Formula & Symmetry & Case & Method & Remark & Effective mass of electrons [m0] \\
\hline
SnGe4S4Te & R3m & - & r2SCAN & doubtful: the gap is so narrow that the bands may be inverted & 0.17 \\
Mg2TiGeN4 & Pmn2_1 & - & r2SCAN & - & 1.33 \\
tetragonal double perovskite Cs2AgAuCl6 & - & - & PBEsol & doubtful: two programs disagree under PBEsol & 0.21 \\
SrGe2I3Br3 & Cm & - & HLE16 & - & 0.86 \\
MgCd5Hg2Se8 & Cm & - & r2SCAN & - & 0.07 \\
BaAgBiS3 & P2_1/m & - & HLE17 & - & 0.48 \\
In2Al3Sb5 & Imm2 & - & sX-LDA & - & 0.05 \\
HfRe2S3Se2Te & Cm & - & vdW-DF2 & - & 1.35 \\
CsCrVCl6 & P312 & - & PBEsol & - & 3.67 \\
Hf3TiS4Se4 & Cm & two-dimensional crystal, 2-layer slab & r2SCAN+rVV10 & - & 0.52 \\
Ca2SnSiO6 & C2/m & - & PBEsol & - & 0.40 \\
CaMg5As4 & P-3m1 & - & SG4 & - & 0.34 \\
LaH2I & P-3m1 & two-dimensional crystal, layer number N = 1 & r2SCAN+D3(BJ)+SOC & - & 1.36 \\
rhombohedral KNbO3 & R3m & - & r2SCAN & - & 0.79 \\
CaLi4P2 & C2/m & - & PBEsol & doubtful & 0.42 \\
Mg2Cd3S3Te2 & R3m & - & WC & doubtful: the gap is so narrow that the bands may be inverted & 0.12 \\
Al2SnTe & I-42d & - & PBEsol & doubtful & 0.17 \\
Ba2Nb2O7 & C2/m & - & r2SCAN+rVV10 & - & 0.57 \\
silver aluminium diselenide & Pna2_1 & - & r2SCAN+SOC & - & 0.16 \\
BaCaMgMoO6 & F-43m & - & PBEsol & - & 1.02 \\
AsS2 & C2 & sheet, 1 layer & r2SCAN+D3(BJ)-ATM & - & 1.15 \\
Zn4SSe2Te & R3m & - & r2SCAN+D3(BJ) & - & 0.14 \\
BiSbOS2 & Cmc2_1 & - & PBEsol & - & 0.61 \\
In2ZrCl6 & C2/m & - & HSE06 & - & 0.85 \\